Computed values

Formula & System & Theory & Remark & Areal density of contacts from the film's Zr to the electrode's Mo [per nm²] & Shortest length of contacts from the film's Zr to the electrode's Mo [Å] & Mean length of contacts from the film's Zr to the electrode's Mo [Å] \\
\hline
ferroelectric Pca2_1 Hf₀.₅Zr₀.₅O₂(001) film sandwiched between Mo(110) electrodes under short-circuit conditions & 8 cation planes thick, ordered alloy, bcc Mo strained to fit the film, abrupt single-domain model, polarization counted from cubic fluorite, with Zn in place of all the outermost cations and 1 O removed for each outermost cation at its top interface, polarized away from the top interface, at the interface that the polarization points toward & r²SCAN+rVV10 & not checked against measurements; the film reconstructed here & 13.9 & 2.81 & 3.20 \\